Task: estimate the r2SCAN+rVV10//rev-vdW-DF2 result for the reaction Me-amd* → CH3NC(CH2)NCH3* + H* on Ru(10-11) (Me-amd: N,N'-dimethylacetamidinate) (remark: the same calculation in rev-vdW-DF2 missed its lab check).
Answer: activation barrier from the adsorbed reactant 0.64 eV

Task: estimate the RPBE//rev-vdW-DF2 result for the reaction C2H5* → C2H4* + H* on Mo(321).
Answer: activation barrier from the adsorbed reactant 0.21 eV